Calculated properties

Calculations on the (11-20) surface plane of In$_{3}$NPAs (P3m1) (6.1 Å film) with PBE yield an ionization potential (IP) of 4.89 eV.
Calculations on the (10-10) surface plane of wurtzite cadmium(II) telluride (P6$_{3}$mc) (11.9 Å film) with PBEsol yield an ionization potential (IP) of 5.26 eV. When CdTe (F-43m) is measured, the ionisation energy is 5.8 eV.
With LDA, we obtain for the (100) surface plane of β-gallia (C2/m) (11.9 Å film) an ionization potential (IP) of 7.30 eV.
With PBEsol, we obtain for the (010) surface plane of ordered AlP$_{0.5}$As$_{0.5}$ (Cm) (17.9 Å film) an ionization potential (IP) of 5.51 eV.
Calculations on a two-dimensional crystal of BiSbSe$_{2}$Te (R3m) (3 layers) with HSE06 (remark: doubtful) yield an ionization potential (IP) of 5.73 eV.
With HSE06, we obtain for the (001) surface plane of ordered Hf$_{0.5}$Ti$_{0.5}$O$_{2}$ (P2/c) (5.0 Å film) an ionization potential (IP) of 7.04 eV.
Calculations on the (11-20) surface of Al2CTe (R3m) (3.6 Å film) with HSE06 yield an ionization potential (IP) of 5.50 eV.
With HSE06@PBE, we obtain for the (11-20) surface plane of PbMgSSe (R3m) (6.0 Å film) an ionization potential (IP) of 4.88 eV.